CdAs2 (I4122), +1.6% uniaxial strain along [001] by mBJ → calculated smallest direct gap 1.364 eV